First-principles data

## Ag<sub>2</sub>F<sub>7</sub>Mg<sub>2</sub> (Fd-3m)
HSE06 hybrid DFT results
calculated single-spin-channel band gap: 5.53 eV

## B<sub>2</sub>Fe<sub>5</sub>VZr<sub>2</sub> (P4/mbm)
r2SCAN meta-GGA results
N_4d(E<sub>F</sub>) of Zr in states/(eV·Zr atom): 0.35
N_3d(E<sub>F</sub>) of V in states/(eV·V atom): 0.56
N_3d(E<sub>F</sub>) of Fe in states/(eV·Fe atom): 1.06
N_2p(E<sub>F</sub>) of B in states/(eV·B atom): 0.15